Computed values

[MACE-MPA-0 (machine-learned potential)] Ga2Al2PAs3 (R3m): enthalpy of formation = -0.43 eV per atom
[PBEsol] InGa2AlO6 (R3): bulk modulus = 203 GPa